Simulation summary

Calculations on gaseous Ga(acac) (acac: acetylacetonato) with PBE0-D3(BJ) yield a Ga-O bond length (central atom to ligand) of 2.034 angstrom, an IAO atomic charge at the Ga centre of 0.42 e and a q$_{Bader}$(Ga), central atom of 0.74 e.
With B3LYP-D4/C-PCM, we obtain for the first transition state in the aqueous cleavage of the Ga-O bond of Ga(OH)2(H2O)-OGa(OH)2(H2O) (a cluster model of Ga2O3) by F⁻ (3 further explicit waters, etchant at 1 mol/L, a path on which the metal first binds the new group; at this point: Ga-F forms) a Ga–O distance to the leaving group of 1.898 angstrom, an imaginary frequency magnitude of 117 cm-1, an interatomic distance r(Ga-F) for the developing bond of 2.562 angstrom and an entering group–reaction centre–leaving group angle of 81 °.
Calculations on the transition state in the aqueous cleavage of the Ga-O bond of Ga(OH)2(H2O)-OGa(OH)2(H2O) (a cluster model of Ga2O3) by water (helped by NH3) (3 further explicit waters, etchant at 1 mol/L, hydrolysis; at this point: Ga-O breaks) with B3LYP-D4/C-PCM yield a Ga–O distance to the leaving group of 2.590 angstrom and an imaginary frequency magnitude of 90 cm-1.
Calculations on the first transition state in the aqueous cleavage of the Ga-O bond of Ga(OH)2(H2O)-OSn(OH)3 (a cluster model of an oxide of In, Ga, Zn or Sn, such as IGZO or ITO) by HF (3 further explicit waters, etchant at 1 mol/L, a path on which the metal first binds the new group; at this point: Ga-F forms and H transfer) with B3LYP-D4/C-PCM yield a Ga–O distance to the leaving group of 1.897 angstrom, an imaginary frequency magnitude of 103 cm-1, an interatomic distance r(Ga-F) for the developing bond of 2.533 angstrom and an entering group–reaction centre–leaving group angle of 77 °.
With ωB97X-D3(BJ), we obtain for gaseous GaOBr⁺ (doublet, cation of: bromooxogallium) an interatomic distance d(Ga-O) of 1.757 angstrom, an interatomic distance d(Ga-Br) of 2.149 angstrom and a θ(Br–Ga–O) of 180 °.
Calculations on gaseous Ga(O)H⁺ (doublet, cation of: hydridooxogallium) with ωB97X-D3(BJ) yield an interatomic distance d(Ga-O) of 1.754 angstrom, an interatomic distance d(Ga-H) of 1.512 angstrom and a θ(H–Ga–O) of 180 °.
With B3LYP-D4/C-PCM, we obtain for the first transition state in the aqueous cleavage of the Ga-O bond of [Ga(OH)3-OSi(OH)3]⁻ (a cluster model of a silicate of Ga) by H3PO4 (3 further explicit waters, etchant at 1 mol/L, a path on which the metal first binds the new group; at this point: Ga-O forms) a Ga–O distance to the leaving group of 1.849 angstrom, an imaginary frequency magnitude of 70 cm-1, an interatomic distance r(Ga-O) for the developing bond of 2.867 angstrom and an entering group–reaction centre–leaving group angle of 81 °.
With B3LYP-D4/C-PCM, we obtain for the second transition state in the aqueous cleavage of the Ga-O bond of Ga(OH)2(H2O)-OSi(OH)3 (a cluster model of a silicate of Ga) by HF with H3O⁺ (3 further explicit waters, etchant at 1 mol/L, its parts already together, a path on which the metal first binds the new group; at this point: H transfer) a Ga–O distance to the leaving group of 2.002 angstrom and an imaginary frequency magnitude of 457 cm-1.
With B3LYP-D4/C-PCM, we obtain for Ga(OH)$_{2}$(H$_{2}$O)-OSi(OH)$_{3}$ in an aqueous medium (unreacted, with the bond to be attacked shown as a dash) a Ga–O distance to the leaving group of 1.839 angstrom.
With B3LYP-D4/C-PCM, we obtain for the second transition state in the aqueous cleavage of the Ga-O bond of Ga(OH)2(H2O)-OSn(OH)3 (a cluster model of an oxide of In, Ga, Zn or Sn, such as IGZO or ITO) by HF with H3O⁺ (3 further explicit waters, etchant at 1 mol/L, its parts already together, a path on which the metal first binds the new group; at this point: Ga-O breaks) a Ga–O distance to the leaving group of 2.639 angstrom and an imaginary frequency magnitude of 64 cm-1.
With B3LYP-D4/C-PCM, we obtain for the 2nd TS of Ga-O scission in Ga$_{2}$O$_{3}$ wet etching (etchant HF, water solvent, cluster model GaF$_{2}$(H$_{2}$O)-OGa(OH)$_{2}$(H$_{2}$O)) (3 further explicit waters, etchant at 1 mol/L, a path on which the metal first binds the new group; at this point: Ga-O breaks) a Ga–O distance to the leaving group of 3.186 angstrom and an imaginary frequency magnitude of 60 cm-1.
Calculations on the first transition state in the aqueous cleavage of the Ga-O bond of Ga(OH)2(H2O)-OGa(OH)2(H2O) (a cluster model of Ga2O3) by acetic acid (3 further explicit waters, etchant at 1 mol/L, a path on which the metal first binds the new group; at this point: Ga-O forms and H transfer) with B3LYP-D4/C-PCM yield a Ga–O distance to the leaving group of 1.905 angstrom, an imaginary frequency magnitude of 64 cm-1, an interatomic distance r(Ga-O) for the developing bond of 2.790 angstrom and an entering group–reaction centre–leaving group angle of 69 °.